DFT results

1. lithium superoxide (space group Immm): r²SCAN plasma frequency ω<sub>p</sub> 3.38 eV, √⟨v_F²⟩ 3.47 ×10⁵ m/s, resistivity–mean free path product (ρλ) 16.0 ×10⁻¹⁶ Ω m², lowest plasma frequency ω<sub>p</sub> 2.16 eV, ħω_p (max) 4.73 eV, ρ × λ (best axis) 10.1 ×10⁻¹⁶ Ω m²
2. Sc<sub>4</sub>AlC<sub>2</sub>S (space group P-6m2): r²SCAN plasma frequency ω<sub>p</sub> 3.11 eV, √⟨v_F²⟩ 4.57 ×10⁵ m/s, resistivity–mean free path product (ρλ) 32.5 ×10⁻¹⁶ Ω m², lowest plasma frequency ω<sub>p</sub> 0.15 eV, ħω_p (max) 3.81 eV, ρ × λ (best axis) 21.7 ×10⁻¹⁶ Ω m²
3. Nb<sub>3</sub>Se<sub>2</sub>S<sub>4</sub> (space group P3m1): r2SCAN+rVV10 plasma frequency ω<sub>p</sub> 1.55 eV, √⟨v_F²⟩ 2.19 ×10⁵ m/s, resistivity–mean free path product (ρλ) 54.4 ×10⁻¹⁶ Ω m², lowest plasma frequency ω<sub>p</sub> 1.01 eV, ħω_p (max) 1.76 eV, ρ × λ (best axis) 42.2 ×10⁻¹⁶ Ω m²
4. TaCoPd<sub>2</sub> (space group Amm2): r²SCAN plasma frequency ω<sub>p</sub> 1.95 eV, √⟨v_F²⟩ 2.10 ×10⁵ m/s, resistivity–mean free path product (ρλ) 30.9 ×10⁻¹⁶ Ω m², lowest plasma frequency ω<sub>p</sub> 1.54 eV, ħω_p (max) 2.35 eV, ρ × λ (best axis) 20.3 ×10⁻¹⁶ Ω m²
5. Ta<sub>2</sub>WCr (space group Fm-3m): r²SCAN plasma frequency ω<sub>p</sub> 5.76 eV, √⟨v_F²⟩ 4.79 ×10⁵ m/s, resistivity–mean free path product (ρλ) 7.85 ×10⁻¹⁶ Ω m²
6. RbPdTe (space group C2/m): r2SCAN+rVV10 plasma frequency ω<sub>p</sub> 3.13 eV, √⟨v_F²⟩ 5.95 ×10⁵ m/s, resistivity–mean free path product (ρλ) 32.5 ×10⁻¹⁶ Ω m², lowest plasma frequency ω<sub>p</sub> 0.12 eV, ħω_p (max) 4.63 eV, ρ × λ (best axis) 16.0 ×10⁻¹⁶ Ω m²
7. Pd3AuAl2 (space group P21/m): r²SCAN plasma frequency ω<sub>p</sub> 4.39 eV, √⟨v_F²⟩ 7.03 ×10⁵ m/s, resistivity–mean free path product (ρλ) 19.0 ×10⁻¹⁶ Ω m², lowest plasma frequency ω<sub>p</sub> 3.64 eV, ħω_p (max) 5.21 eV, ρ × λ (best axis) 14.4 ×10⁻¹⁶ Ω m²
8. Cu<sub>3</sub>Co<sub>4</sub>ZrO<sub>12</sub> (space group Immm): r2SCAN+U plasma frequency ω<sub>p</sub> 0.26 eV, √⟨v_F²⟩ 0.75 ×10⁵ m/s, resistivity–mean free path product (ρλ) 576 ×10⁻¹⁶ Ω m², lowest plasma frequency ω<sub>p</sub> 0.24 eV, ħω_p (max) 0.30 eV, ρ × λ (best axis) 443 ×10⁻¹⁶ Ω m²